Computed values

- strontium lead zirconium oxide (SrPbZr₂O₆) (I4̄2m), ε_biax = +3% in the (001) plane, all other strains zero: mBJ (remark: doubtful) mean electron effective mass 0.79 electron masses
- SnSiO₄ (P2), ε_biax = +2% in the (001) plane, all other strains zero: GGA-PBE mean electron effective mass 0.55 electron masses
- Tl6NbAsSe8 (P-43m), -3% biaxial strain in the (001) plane, other dimensions held: GGA-PBE mean electron effective mass 0.33 electron masses
- SrAgSF (P4/nmm): GGA-PBEsol mean electron effective mass 0.32 electron masses
- Cs2PdBr3Cl (Amm2): optB88-vdW (remark: doubtful) mean electron effective mass 1.00 electron masses
- Hf2ZrSnO8 (I-42m): mBJ mean electron effective mass 1.48 electron masses
- InGa2Al3As6 (Pm): GGA-PBEsol mean electron effective mass 0.06 electron masses
- barium strontium tin oxide (BaSr₂Sn₃O₉) (P4/mmm): GGA-PBEsol mean electron effective mass 0.19 electron masses
- scandium indium aluminum nitride (Sc₂InAlN₄) (Cmmm): GGA-PBE (remark: doubtful) mean electron effective mass 0.28 electron masses
- tin platinum sulfide (SnPtS₄) (Imma), sheared by +1.5% between the [100] and [010] axes: GGA-PBE (remark: doubtful) mean electron effective mass 0.46 electron masses
- cadmium zinc sulfide (Cd₆ZnS₇) (Cm), sheared by +3.38% between the [100] and [010] axes: GGA-PBEsol mean electron effective mass 0.12 electron masses
- rubidium bismuth arsenide (Rb₆BiAs) (P4/mmm), at p = 3 GPa: r²SCAN+D4+SOC mean electron effective mass 0.15 electron masses
- BST50 (BaSrTi₂O₆) (Amm2): GGA-PBE mean electron effective mass 0.65 electron masses
- magnesium zinc oxide (MgZnO₂) (P3m1), ε_biax = +1% in the (0001) plane, all other strains zero: PW91 mean electron effective mass 0.25 electron masses
- tin dioxide (SnO₂) (P3₂21): LDA+U mean electron effective mass 0.31 electron masses [experimental value: SnO2 (P42/mnm): electron mass 0.3 m_e (density-of-states)]
- zinc hafnium tin oxide (Zn₄HfSnO₈) (P2/m), keeping the Cd₄HfSnO₈ lattice: SCAN mean electron effective mass 0.23 electron masses
- Si₂As₃PO₁₄ (P1), ε_biax = +2% in the (001) plane, all other strains zero: RPBE mean electron effective mass 0.46 electron masses
- cadmium fluoride (CdF₂) (P6₂22): GGA-PBEsol mean electron effective mass 0.60 electron masses [experimental value: CdF2 (Fm-3m): electron mass 0.4 m_e]
- copper tantalum oxide (CuTaO₃) (R3̄c): GGA-PBEsol mean electron effective mass 0.57 electron masses
- GeSi₇ (Pmm2): r²SCAN (remark: doubtful) mean electron effective mass 0.35 electron masses
- PdTe2, sheet: optB88-vdW (remark: doubtful) mean electron effective mass 1.12 electron masses
- lead tin titanium oxide (Pb₂SnTiO₆) (P4mm): GGA-PBE mean electron effective mass 0.54 electron masses
- ZnSiO3 (R32), -3% uniaxial strain along [0001]: GGA-PBEsol mean electron effective mass 0.33 electron masses
- cubic potassium germanium iodide: PBEsol+D3 mean electron effective mass 0.07 electron masses
- sodium lanthanum zirconium oxide (NaLaZr₂O₆) (I4̄2m): GGA-PBE (remark: doubtful) mean electron effective mass 1.34 electron masses
- LaY2LuO6 (Pm): GGA-PBE mean electron effective mass 1.15 electron masses
- niobium vanadium oxide (NbVO₅) (Cm), (001) plane strained biaxially by +1.5%: GGA-PBEsol mean electron effective mass 1.11 electron masses
- scandium indium aluminum nitride (Sc₂InAl₂N₅) (I4/mmm), [001] axis strained uniaxially by -1%: GGA-PBEsol mean electron effective mass 0.28 electron masses
- PbNb2O6 (R3): GGA-PBE (remark: doubtful) mean electron effective mass 5.54 electron masses
- ZrGe3Si2N8 (C2), +1.5% biaxial strain in the (001) plane: GGA-PBEsol mean electron effective mass 0.33 electron masses
- Li₈TiGeO₈ (Amm2): PBEsol+U mean electron effective mass 0.79 electron masses
- hexagonal lithium peroxide (P6₃/mmc), (0001) plane strained biaxially by -1.5%: r²SCAN mean electron effective mass 0.89 electron masses